Calculated properties

| Compound | Symmetry | System | Theory | Heat of formation [eV per atom] |
|---|---|---|---|---|
| ScV2B4C | P63/mmc | no spin | r2SCAN | -0.77 |
| CsGaS2 | Fddd, No. 70 | - | PBE | -1.07 |
| CaAgCu4O8 | I-4, No. 82 | - | r2SCAN | -0.97 |
| Lu4Ni3 | I-43d, No. 220 | - | r2SCAN | -0.30 |
| NaYCr2N4 | I-4, No. 82 | - | r²SCAN+rVV10 | -0.86 |
| Eu2Hf2O5S2 | I4/mmm, No. 139 | - | r2SCAN | -3.14 |
| Co2P-type MnFeP | - | - | PBE | -0.56 |
| NaTl2BiF6 | Fm-3m, No. 225 | - | r2SCAN | -2.37 |
| CsMn2O4 | I-4 | - | r²SCAN+U | -1.74 |
| VN4Br2 | I4/mmm, No. 139 | - | r²SCAN+rVV10 | -0.51 |
| SrZnBiH | P6_3mc, No. 186 | - | r2SCAN | -0.63 |
| PbF3 | R-3 | - | r2SCAN | -2.28 |